Simulation summary

## Ga3Mo in P42/mnm, No. 136, Zn dopant on a Ga site (3-fold site), 1 in 24
SevenNet-l3i5 (machine-learned potential) results
substitution energy: 0.36 eV

## NaCl-type gallium(II) telluride, Bi dopant on a Ga site, 1 in 27
r²SCAN+SOC results
remark: doubtful: it includes the strain energy of another functional's geometry
substitution energy: 0.56 eV

## CoNi8 in I4/mmm, No. 139, Cu dopant on a Ni site (next to 1 Co and 11 Ni), 1 in 24
PET-OMat-S (machine-learned potential) results
substitution energy: 0.23 eV

## NTi3Zn3 in Fd-3m, No. 227, P dopant on a N site, 1 in 4
SevenNet-l3i5 (machine-learned potential) results
substitution energy: 1.53 eV

## Al5Ni2Zr in C2/m, No. 12, Sc dopant on a Zr site, 1 in 4
vdW-DF results
remark: doubtful: it includes the strain energy of another functional's geometry
substitution energy: 0.24 eV

## Cr4MgS8 in R-3m, No. 166, Ti dopant on a Cr site (site 2 of 2), 1 in 8
HSE06 results
substitution energy: -2.40 eV

## rutile GeO2 in P42/mnm, Nb substituting for Ge, 1 in 16
r2SCAN results
substitution energy: -2.05 eV

## BiLa3O6 in R-3, No. 148, Sr dopant on a La site, 1 in 12
PBEsol results
substitution energy: 2.48 eV

## As4Ga3In3P2 in P1, No. 1, Si dopant on an As site (site 3 of 4), 1 in 8
MS0 results
remark: doubtful: it includes the strain energy of another functional's geometry
substitution energy: 1.63 eV

## m-zirconium oxide, Ge dopant on an O site (3-fold site), 1 in 16
r2SCAN results
substitution energy: 9.92 eV

## ScAlN2 in P3m1, In substituting for Al (site 1 of 2), 1 in 8
r2SCAN results
substitution energy: 2.88 eV

## CsSiTe3 in Cc, Bi substituting for Te (site 2 of 6), 1 in 24
MS0 results
remark: doubtful: it includes the strain energy of another functional's geometry
substitution energy: 0.99 eV

## AlGe3Pt4Sr2 in P-4m2, No. 115, In dopant on a Ge site (4-fold site), 1 in 12
OFR2 results
remark: doubtful: it includes the strain energy of another functional's geometry
substitution energy: 0.23 eV

## Mg2TiPd9 in P4/mmm, Sc substituting for Ti, 1 in 4
HSE06 results
substitution energy: -0.78 eV

## Bi3CuLa5 in P63/mcm, No. 193, Ag dopant on a Cu site, 1 in 4
SevenNet-l3i5 (machine-learned potential) results
substitution energy: -0.12 eV

## BaO3RhSr in C2/m, No. 12, N dopant on an O site (site 2 of 3), 1 in 18
r2SCAN results
substitution energy: 4.49 eV

## CaIrO3-type magnesium metagermanate, Au dopant on a Ge site, 1 in 6
vdW-DF-C09 results
remark: doubtful: it includes the strain energy of another functional's geometry
substitution energy: 6.12 eV

## AlGa3N2P2 in P3m1, No. 156, C dopant on a N site (next to 1 Al and 3 Ga), 1 in 8
PBEsol results
remark: doubtful
substitution energy: 1.79 eV

## Sr2Au2Bi in P4/mbm, Pt substituting for Au, 1 in 12
PBEsol results
substitution energy: 0.08 eV

## CrGaPt6 in P4/mmm, No. 123, Cd dopant on a Ga site, 1 in 4
PBEsol results
substitution energy: 0.85 eV

## Mo3Nb2Ti in P4/mmm, No. 123, Hf dopant on a Nb site, 1 in 8
PBEsol results
substitution energy: 0.38 eV

## beta1-trinickel silicide, Li dopant on a Ni site, 1 in 24
SevenNet-0 (machine-learned potential) results
substitution energy: 0.00 eV

## Ni4PdSc in F-43m, No. 216, Zr dopant on a Sc site, 1 in 4
PBEsol results
substitution energy: -0.37 eV

## Ba2MgSi4Zn3 in P-4m2, No. 115, In dopant on a Zn site (4-fold site), 1 in 12
r²SCAN+SOC results
remark: doubtful: it includes the strain energy of another functional's geometry
substitution energy: -0.27 eV